First-principles data

r²SCAN run on L10 CuNi in P4/mmm finished: computed energy gap = 0.00 eV
PW91 run on L12 NbIr3, (111) surface, thickness t = 9.1 Å finished: computed energy gap = 0.00 eV
GGA-PBE run on intermetallic CaLa5 in C2/m, (010) surface, thickness t = 5.6 Å finished: vacuum work function = 2.82 eV
GGA-PBE run on C15 ZrV2 in Fd-3m, neutral V vacancy, 24-atom cell finished: DOS near EF (about ±0.4 eV) = 1.622 states/eV per atom